First-principles data

According to r2SCAN+rVV10, one triplet O2 molecule in amorphous Nb2O5 (at one cell's lowest site, centred 2.36 Å from the nearest atom of the undisturbed glass, closest contact O to O 2.69 Å, at rest) (remark: a learned potential made the glass; the search can miss sites where the gas takes an electron or reacts) has a maximum guest harmonic frequency in the frozen-host approximation of 1620 cm-1, a 2nd highest harmonic frequency of the guest (host atoms fixed) of 220 cm-1, a rigid-host harmonic frequency ω of guest mode 3 (in descending order of frequency) of 190 cm-1, a guest harm. vib. freq. (4th highest, glass fixed) of 140 cm-1, a guest harm. vib. freq. (5th highest, glass fixed) of 120 cm-1 and a guest harm. vib. freq. (6th highest, glass fixed) of 50 cm-1.

At the r2SCAN+rVV10 level, one H2O molecule in non-crystalline Si₄O₅N₂ (at one cell's bottleneck, in a ring of 7 Si, 3 N and 4 O atoms, centred 2.07 Å from the nearest atom of the undisturbed glass, closest contact H to O 1.73 Å, at the transition state) (remark: a learned potential made the glass; for the intact gas, which may also react with the glass; a lower path may be missing) shows a guest harm. vib. freq. (7th highest, glass fixed) of 410 cm-1 and a guest harm. vib. freq. (8th highest, glass fixed) of 280 cm-1.